{"formula": "low-density a-InGaZnO4 (ρ = 4.75 g/cm³)", "case": "O atom (bonded to 3 In and 1 Ga; 3.10 Å from the defect) at an O vacancy holding one H (charge +1; as H on metal; the missing O was bonded to 1 In, 1 Ga and 1 Zn; nearest metals In at 2.0 Å, Zn at 2.0 Å, Ga at 3.4 Å, In at 3.6 Å and Zn at 4.1 Å)", "xc": "DFT (r2SCAN)", "remark": "not checked against measurements; a learned potential made the glass; without the cell's charged background, about 0.2 eV higher per unit of positive charge; with the core hole its sign may differ", "initial-state O 1s binding-energy shift (relative to its element's mean in the defect-free film) [eV]": -0.21, "initial-state O 1s binding-energy shift (relative to the same atom without the defect) [eV]": 0.09}
{"formula": "amorphous HfO2 with 6.7 OH per nm²", "case": "reaction MoCl5 → MoCl4* + Cl* at a full inhibitor layer of 3-hexyne (bound by hexyne + H* → C6H11*; 2.5 per nm²), 1.19 nm² cell", "xc": "r²SCAN+rVV10", "remark": "an unconfirmed saddle; includes a rearrangement of the surface; one patch of a glass that a learned potential made", "Bader charge of the reacting Hf atom at the transition state [e]": 2.69, "Bader charge of the reacting O atom at the transition state [e]": -1.33, "Bader charge of the reacting Mo atom at the transition state [e]": 1.88, "Bader charge of the reacting Cl atom at the transition state [e]": -0.57}
{"formula": "N-substituted o-HfO2 (Pca2₁, polar) with N on 3.12% of anion sites and compensating vacancies on 1.56% of O sites", "case": "(111) film at +2% biaxial strain, Hf32O61N2 cell", "xc": "r²SCAN+rVV10", "effective coordination number of Hf": 6.6, "mean bond length of Hf [Å]": 2.141, "effective coordination number of O": 3.4, "mean bond length of O [Å]": 2.142, "effective coordination number of N": 3.8, "mean bond length of N [Å]": 2.127}
{"formula": "amorphous Ga-Zn oxide (Ga:Zn = 1:5)", "case": "O atom (neighbours Ga at 1.88 Å (which has 3 O), Zn at 2.03 Å (4 O), Zn at 2.04 Å (4 O), Zn at 2.10 Å (4 O); 3.47 Å from the defect) at an O vacancy holding one H (charge 0; as H on metal; the missing O was bonded to 1 Ga and 3 Zn; nearest metals Ga at 1.7 Å, Zn at 2.0 Å, Zn at 2.0 Å, Zn at 2.2 Å and Zn at 3.1 Å)", "xc": "HSE06 on r²SCAN geometries", "remark": "a learned potential made the glass; this form is never the stable one in HSE06", "net s spin on the atom (in its PAW sphere) [electrons]": 0.006, "net p spin on the atom (in its PAW sphere) [electrons]": 0.058}
{"formula": "HfSiO4", "sg": "I41/amd", "case": "vacancy of Hf next to interstitial H, charge 0, spin 1/2, about C1 symmetry, nucleus: Si with 4 O at 1.60 to 1.70 Å, 1.7 Å from the atom with the most spin", "xc": "r²SCAN on HSE06 geometries", "remark": "this charge is never the stable one", "net spin on the atom (in its Voronoi cell) [electrons]": -0.010}
{"formula": "a-Al2O3 functionalized with OH at 7.2 groups/nm²", "case": "C atom (in a molecule with no bond to the surface; bonded to H, C and S; one of 2 alike) of intact adsorbed thiophene, coverage 0.90 per nm²", "xc": "PBEsol ΔSCF on r²SCAN+rVV10 geometries", "remark": "its lab check passed, but had no case like this; one small patch, and a learned potential made the glass; the surface is metastable, as it has a lower form; a bond of the surface opens", "core-level C 1s binding energy (from the vacuum level of the adsorbate-free surface, calibrated to one measured line) [eV]": 289.91}
{"formula": "(111)-oriented silicon in which every top surface atom carries one H atom", "case": "etch step (*Si)GeH2F + HF(g) + H2O(g) → *SiH + GeH2F2(g) + H2O(g) (HF breaking the last Ge-Si back bond, with H2O as the proton's relay), 1.15 nm² cell", "xc": "RPBE//r²SCAN+rVV10", "remark": "not checked against measurements", "co-adsorption energy of both molecules before reaction (negative if bound) [eV]": -0.37, "reaction energy (from the separated reactants to the separated products) [eV]": -0.39, "reaction energy (from the separated reactants to the adsorbed products, before desorption) [eV]": -0.31, "desorption energy of both gaseous products [eV]": -0.08}
{"formula": "aluminum (Al)", "sg": "Fm-3m", "case": "randomly distributed O interstitials, 12.0 per 100 lattice sites", "xc": "DFT (PBEsol)", "density of states at the Fermi level [states/(eV atom)]": 0.35}
{"formula": "silanol-terminated SiO2 (α-cristobalite, (101) face) with 4.9 single ≡Si–OH sites per nm²", "case": "Ga atom (bonded to 3 Cl, and to O of the surface) of intact adsorbed GaCl3, coverage 0.61 per nm²", "xc": "r²SCAN ΔSCF on r²SCAN+rVV10 geometries", "remark": "its lab check passed, but had no case like this; its calibration, in a metal, may not carry over", "core-level Ga 2p3/2 binding energy (from the vacuum level of the adsorbate-free surface, calibrated to one measured line) [eV]": 1124.60}
{"formula": "a-In–Ga–Zn–O with cation ratio In:Ga:Zn = 10:1:1", "case": "Zn atom (bonded to 4 O; 3.15 Å from the defect) at an O vacancy (charge +2; the missing O was bonded to 3 In and 1 Zn; nearest metals Zn at 2.3 Å, In at 2.3 Å, In at 2.4 Å, In at 2.7 Å and Zn at 3.1 Å)", "xc": "LAK on r²SCAN geometries", "remark": "such values missed their lab check; a learned potential made the glass; the sign means little, as η is near 1", "quadrupole coupling C_Q of ⁶⁷Zn [MHz]": 18.2}
{"formula": "RhSi(011) surface process RhF2* + H* → RhF* + HF* (terminating layer Si, MnP-type crystal, axis order b < a < c)", "xc": "harmonic transition-state theory on r²SCAN+rVV10//rev-vdW-DF2", "remark": "the same calculation in rev-vdW-DF2 missed its lab check on barriers; a bond is so stretched that an adsorbate may be little more than its pieces; the saddle is only one stage's, and another may be higher; DFT didn't follow the whole path; a reactant or product has no intact minimum", "log10 of the backward rate constant in s⁻¹ (300 °C, per site at unit coverages)": 8.8}
{"formula": "clean (111) surface of copper", "case": "H2 adsorbed on a full inhibitor layer of methanethiol (bound by MeSH → CH3S* + ½ H2; 6.1 per nm²), 1.48 nm² cell", "xc": "r²SCAN+rVV10", "remark": "this method missed its lab check on layers' densities and losses", "molecular adsorption energy (negative if bound) [eV]": -0.05}
{"formula": "Hf0.25Zr0.75O2, polar orthorhombic Pca21 structure, O sublattice 6.25% vacant with no charge compensation", "case": "stress-free, one quasi-random Zr24Hf8O60 cell, single domain, axis 1 the long one and 3 along the polarization as counted from fluorite", "xc": "DFT (r2SCAN)", "remark": "not checked against measurements", "piezoelectric constant d33 [pm/V]": -4.4, "piezoelectric constant d31 [pm/V]": -2.1, "piezoelectric constant d32 [pm/V]": -2.5, "piezoelectric constant d15 [pm/V]": -2.9, "piezoelectric constant d24 [pm/V]": 7.5, "piezoelectric constant d33,f of a clamped film (along c) [pm/V]": -5.90}
{"formula": "dissociation of adsorbed CH3NH to adsorbed CH3 and NH on Si-terminated TiSi(210) (lattice constants b < c < a)", "xc": "optB88-vdW//rev-vdW-DF2", "remark": "not checked against measurements", "reaction energy (each species adsorbed separately) [eV]": -0.66}
{"formula": "glassy In2O3", "case": "O atom (bonded to 4 In; 3.14 Å from the defect) at interstitial H (charge -1; as a hydroxyl; nearest metals In at 2.2 Å, In at 2.4 Å, In at 2.5 Å, In at 3.0 Å and In at 3.4 Å)", "xc": "LAK on r²SCAN geometries", "remark": "such values missed their lab check; a learned potential made the glass; it may ionize in a larger cell; metals trap two of the electrons, and in HSE06 such forms are almost never as stable as charge +1", "quadrupole coupling C_Q of ¹⁷O [MHz]": -3.15}
{"formula": "wurtzite ZnO with 4.17% Li and 4.17% Ga on the cation sublattice", "case": "stress-free, one quasi-random Zn44Li2Ga2O48 cell", "xc": "DFT (LDA)", "remark": "not checked against measurements", "lattice constant a [Å]": 3.182, "lattice constant c [Å]": 5.138}